- RbCuSc2Zr2F16 in P-1, (100) surface: r2SCAN meta-GGA surface energy 0.36 J/m²
- AgZn2InS4 in I-4: derived from HSE06, and from the study of doping limits (r2SCAN, against HSE06's band edges) span between the two doping limits 1.25 eV